DFT (r2SCAN) gives Y2AlGe2 in #71 a line resistivity at 8 nm linewidth and 300 K (square cross-section, r2SCAN) of 23.3 μΩ·cm.

DFT (r2SCAN) predicts that Pt4AlSi in #129 has a line resistivity at 8 nm linewidth and 300 K (square cross-section, r2SCAN) of 20.6 μΩ·cm.